indium gallium zinc oxide in P2/m, Sn atom occupying an In lattice site adjacent to a Zn vacancy defect, ordered-cation cell, In site, coordination number 6 (O), d_avg = 2.19 Å, M = 1 μB (q = 0), M = 0 μB (q = -1) by DFT (r2SCAN) (remark: one charge is never the lowest (negative U); such barriers missed their lab check, and real ones can be far lower) → electron capture barrier E_b (classical, CCD, initial charge state q = 0) 0.61 eV
wurtzite aluminium nitride in P6_3mc, Ag atom occupying an Al lattice site, total spin moment of 3 μB in the +1 charge state and 2 μB in the 0 charge state by hybrid DFT (HSE06) (remark: such barriers missed their lab check, and real ones can be far lower) → ΔE_b for hole capture, q = 0 (classical, from potential energy curves along the configuration coordinate) 0.16 eV, E_b (Marcus), hole capture, q = 0 0.14 eV
α-aluminium oxide, Ge atom occupying an Al lattice site adjacent to an O vacancy defect, total spin moment of 0 μB in the -1 charge state and 1 μB in the -2 charge state by hybrid DFT (HSE06) (remark: the carrier changes its orbital on the way; one vibration describes it poorly; such barriers missed their lab check, and real ones can be far lower) → electron capture barrier E_b (classical, CCD, initial charge state q = -1) 0.07 eV, non-radiative electron-capture barrier by Marcus theory, starting from charge state -1 0.02 eV
monoclinic zirconium oxide in P2_1/c, Au atom occupying a Zr lattice site, total spin moment of 1 μB in the 0 charge state and 0 μB in the -1 charge state by hybrid DFT (HSE06) (remark: one charge is never the lowest (negative U); such barriers missed their lab check, and real ones can be far lower) → electron capture barrier E_b (classical, CCD, initial charge state q = 0) 1.20 eV
4H-carborundum, Ru atom occupying a Si lattice site, Si(h) site, total magnetization 1 μ_B (q = +1) and 0 μ_B (q = 0) by DD-r²SCAN (remark: such barriers missed their lab check, and real ones can be far lower) → ΔE_b for hole capture, q = 0 (classical, from potential energy curves along the configuration coordinate) 0.44 eV, E_b (Marcus), hole capture, q = 0 0.41 eV
periclase (magnesia), Tc atom occupying a Mg lattice site, total spin moment of 2 μB in the +3 charge state and 3 μB in the +2 charge state by hybrid DFT (HSE06) (remark: the carrier changes its orbital on the way; such barriers missed their lab check, and real ones can be far lower) → ΔE_b for hole capture, q = +2 (classical, from potential energy curves along the configuration coordinate) 0.20 eV, E_b (Marcus), hole capture, q = +2 0.20 eV
monoclinic HfO2 in P21/c, vacancy of Hf next to interstitial H, net spin 0 μB at charge -1 and 1 μB at charge -2, in a metastable form at charge -2 by hybrid DFT (HSE06) (remark: one charge is never the lowest (negative U); the carrier changes its orbital on the way; one vibration describes it poorly; from an extrapolated curve; such barriers missed their lab check, and real ones can be far lower) → electron capture barrier E_b (classical, CCD, initial charge state q = -1) 0.05 eV, non-radiative electron-capture barrier by Marcus theory, starting from charge state -1 0.00 eV
beta-gallia, Li atom occupying a Ga lattice site adjacent to an O vacancy defect, CN(Ga site) = 6 O at 2.00 Å on average, CN(O site) = 3 Ga at 1.87 Å on average, total moment 1 μ_B in the -1 charge state and 0 μ_B in the -2 charge state, using the metastable structure of the -1 charge state by hybrid DFT (HSE06) (remark: one charge is never the lowest (negative U); such barriers missed their lab check, and real ones can be far lower) → electron capture barrier E_b (classical, CCD, initial charge state q = -1) 0.01 eV, non-radiative electron-capture barrier by Marcus theory, starting from charge state -1 0.02 eV
elemental silicon-I, substitutional S adjacent to substitutional Sb, total spin moment of 0 μB in the +1 charge state and 1 μB in the 0 charge state by DD-r²SCAN (remark: it has rearranged away from the named sites; from an extrapolated curve; such barriers missed their lab check, and real ones can be far lower) → electron capture barrier E_b (classical, CCD, initial charge state q = +1) 0.11 eV
hexagonal gallium(III) nitride, Be atom occupying a Ga lattice site adjacent to a Ga vacancy defect, total spin moment of 2 μB in the -2 charge state and 1 μB in the -3 charge state by hybrid DFT (HSE06) (remark: the pair isn't bound at some charges; from an extrapolated curve; such barriers missed their lab check, and real ones can be far lower) → electron capture barrier E_b (classical, CCD, initial charge state q = -2) 0.07 eV
c-indium sesquioxide, N atom occupying an O lattice site, total spin moment of 0 μB in the +5 charge state and 1 μB in the +4 charge state by hybrid DFT (HSE06) (remark: it has rearranged away from the named sites; an unsure charge correction; the same atoms are lower as another defect; the host also self-traps holes; such barriers missed their lab check, and real ones can be far lower) → ΔE_b for hole capture, q = +4 (classical, from potential energy curves along the configuration coordinate) 0.27 eV, E_b (Marcus), hole capture, q = +4 0.26 eV
anatase titania, N atom occupying an O lattice site, μ_tot(q = +1) = 0 μB, μ_tot(q = 0) = 1 μB, q = +1 in a metastable atomic configuration by DD-r²SCAN (remark: one charge is never the lowest (negative U); a lower electronic state was found; the host also self-traps holes; such barriers missed their lab check, and real ones can be far lower) → ΔE_b for hole capture, q = 0 (classical, from potential energy curves along the configuration coordinate) 0.01 eV, E_b (Marcus), hole capture, q = 0 0.02 eV
wurtzite zinc(II) oxide, Au atom occupying a Zn lattice site, total spin moment of 0 μB in the +1 charge state and 1 μB in the 0 charge state by hybrid DFT (HSE06) (remark: a lower electronic state was found; one vibration describes it poorly; such barriers missed their lab check, and real ones can be far lower) → electron capture barrier E_b (classical, CCD, initial charge state q = +1) 0.06 eV, non-radiative electron-capture barrier by Marcus theory, starting from charge state +1 0.00 eV, ΔE_b for hole capture, q = 0 (classical, from potential energy curves along the configuration coordinate) 0.01 eV, E_b (Marcus), hole capture, q = 0 0.05 eV
tetragonal strontium titanium oxide in I4/mcm, Pd atom occupying a Ti lattice site, total spin moment of 0 μB in the 0 charge state and 1 μB in the -1 charge state by DD-r²SCAN (remark: depends on the cell's size; may include a distortion of the host itself; from an extrapolated curve; such barriers missed their lab check, and real ones can be far lower) → electron capture barrier E_b (classical, CCD, initial charge state q = 0) 0.00 eV
zinc-blende Si0.5Ge0.5, Ge vacancy defect adjacent to H at an interstitial site, ordered alloy, total magnetic moment 0 μB for q = -1 and 1 μB for q = -2 by DFT (r2SCAN) (remark: the same atoms are lower as another defect; the spin is unsure; such barriers missed their lab check, and real ones can be far lower) → electron capture barrier E_b (classical, CCD, initial charge state q = -1) 0.03 eV, non-radiative electron-capture barrier by Marcus theory, starting from charge state -1 0.03 eV, E_b (Marcus), hole capture, q = -2 0.75 eV
β-trisilicon tetranitride, P atom occupying a Si lattice site adjacent to a P atom occupying a Si lattice site, total spin moment of 1 μB in the -1 charge state and 0 μB in the -2 charge state by HISS (remark: it has rearranged away from the named sites; one charge is never the lowest (negative U); such barriers missed their lab check, and real ones can be far lower) → electron capture barrier E_b (classical, CCD, initial charge state q = -1) 0.05 eV, non-radiative electron-capture barrier by Marcus theory, starting from charge state -1 0.02 eV, E_b (Marcus), hole capture, q = -2 2.20 eV